α-cristobalite SiO2(101) with 4.9 single silanols per nm², band of the rock of CH3 bonded to C (mixed with the C-O stretch of O bonded to C and Hf; the 2nd highest in wavenumber of 5 such; 2 modes per cell) at the reacting site after the step O-H* + Hf(OiPr)4 → O-Hf(OiPr)3* + iPrOH, 1.6 nm² cell by GGA-PBEsol (remark: not checked against measurements; another conformer than in r2SCAN+rVV10; the product may have lower forms) → infrared intensity (per cell, field normal to the surface) 9.8 km/mol